{"formula": "reaction Ti(CH3)2Cp2* → Ti(CH3)2(Cp)* + (Cp)* on Si-terminated TiSi(210) (axes b < c < a)", "xc": "rev-vdW-DF2", "remark": "DFT didn't follow the whole path; the saddle is mainly another motion than the bond's breaking", "breaking Ti-C bond distance at the TS [Å]": 2.35, "TS imaginary mode frequency with a frozen slab (absolute value) [1/cm]": 80, "Q_ads^TS (Bader, net) [e]": -0.31, "ZPE correction to the forward barrier [eV]": -0.12}